Crystal; Space group; Case; Method; Remark; Result
Sr2TiSnO6; P4mm; +2.25% biaxial strain in the (001) plane, other dimensions held; RPBE; -; hole mass (harmonic mean over directions) 1.135 m_e
Mo4SSe7; Pm; +2% uniaxial strain along [100]; GFN1-xTB (tight binding); doubtful: it relaxed to a cell whose proportions differ from the given one's by over 8%; "hole mass (harmonic mean over directions) 1.235 m_e; energy relative to the unstrained cell 2.854 meV/atom; uniaxial stress, positive in tension 2.244 GPa"
LiNaTa2O6; R3; -; WC; -; hole mass (harmonic mean over directions) 2.347 m_e
Y3In3AlGaN8; Cm; +2.4% uniaxial strain along [001], other dimensions held; LDA; -; "hole mass (harmonic mean over directions) 1.125 m_e; energy relative to the unstrained cell 4.169 meV/atom; uniaxial stress, positive in tension 4.245 GPa"
Y2GaAlO6; P-6m2; on the lattice of Sc2GaAlO6; PBEsol; -; hole mass (harmonic mean over directions) 1.188 m_e
RbAuC2N2; R-3; -; PBE; doubtful; hole mass (harmonic mean over directions) 1.732 m_e
Sr2Bi2O4BrCl; Amm2; -; PBE; -; hole mass (harmonic mean over directions) 2.857 m_e
Ga3AlP3As; R3m; -1.5% biaxial strain in the (11-20) plane; PW91; -; hole mass (harmonic mean over directions) 0.253 m_e
InGa3P4; R3m; -3% biaxial strain in the (0001) plane; PBEsol; -; "hole mass (harmonic mean over directions) 0.259 m_e; energy relative to the unstrained cell 22.60 meV/atom; mean in-plane stress, positive in tension -5.774 GPa"
Li2TaNbO6; C2; +1% uniaxial strain along [010]; WC; doubtful; hole mass (harmonic mean over directions) 1.432 m_e
Al3AsSb2; P3m1; -; PBE; -; "hole mass (harmonic mean over directions) 0.166 m_e; shear modulus (Hill average) 31.24 GPa; Young's modulus (Hill average) 78.47 GPa; elastic constant C11 99.41 GPa; elastic constant C12 32.04 GPa"
Ta2O5; C2/m; +1% biaxial strain in the (100) plane; optB86b-vdW; -; hole mass (harmonic mean over directions) 1.317 m_e